WC-type niobium(III) nitride, Ge on the Nb site, 1 in 18
functional: HSE06
near-Fermi-level density of states (DOS, window half-width ≈ 0.4 eV): 0.142 states/eV per atom